Computed values

rev-vdW-DF2 gives an ordered monolayer of the phosphonic acid C12H27O3P (R-PO(OH)2 → RPO3H* + H*, R = dodecyl, H* on a surface anion) on clean alpha-Al2O3 (0001) (5.11 molecules per square nanometre, with 1 in the computational cell) (remark: this kind of calculation missed its lab check; such changes were mostly too negative; protons moved, so the layer isn't quite the equation's product; includes a rearrangement of the surface) a work function change upon coating (vacuum level shift, no band bending) of -0.20 eV.